First-principles data

ZrO2 + 6.25 at.% Nd (cation basis), orthorhombic Pbca, antipolar, with 1.56% of O sites empty to balance the dopant charge, coherent with the (111) plane of the polar phase at -2% biaxial strain, in its own most stable orientation, one SQS supercell (Zr30Nd2O63) by r2SCAN+rVV10 → average Bader charge per Nd atom 2.19 e, average Bader charge per Zr atom 2.68 e, average Bader charge per O atom -1.35 e